Compound, Symmetry, Theory, Formation energy from the elements [eV atom⁻¹], measured
Lu2HfO4S, Amm2, DFT (r2SCAN), -3.55, -
HgInF5, Pmmm, hybrid DFT (HSE06), -2.14, -
RbReO4, I41/a, DFT (r2SCAN), -2.05, formation enthalpy = -256.9 kcal/mol (298 K)
CsTlSe, P6_3mc, DFT-PBE, -0.75, -
BaSrCo2O6, P-6m2, r²SCAN+U, -1.93, -
Bi2Be2O5, C2/c, hybrid DFT (HSE06), -1.78, -
AuBr3, P21/c, r²SCAN+rVV10, -0.16, formation enthalpy = -53 kJ/mol
V2O5, C2/m, r²SCAN+rVV10, -2.44, "V2O5 (orthorhombic, Pmmn): formation enthalpy = -2.296 eV/atom (298 K)"
Fr2CsBr5, C2/m, r²SCAN+rVV10, -1.51, -
KAl2H7, P-1, DFT (r2SCAN), -0.18, -
UTa3WC5, R3m, DFT (r2SCAN), -0.49, -
YPtSn, Imm2, DFT (r2SCAN), -1.10, -
α-spodumene (LiAlSi2O6), -, DFT-PBE, -2.76, formation enthalpy = -3055 kJ/mol (α-spodumene)
SrPdZn, Pnma, DFT-PBE, -0.56, -
Sc2IrHg, Fm-3m, DFT-PBE, -0.65, -
Cr2(BO3)F3, P2/c, r²SCAN+U, -2.75, -